Simulation summary

| compound | space group | case | theory | calculated band gap [eV] | expt. |
|---|---|---|---|---|---|
| B2 TiAl | Pm-3m | - | r²SCAN | 0.00 | TiAl (phase not stated): band gap 0 eV (metallic, no gap) |
| Li4TeSeO8 | Amm2 | +3% biaxial strain in the (001) plane, other dimensions held | HSE06@PBE | 4.36 | - |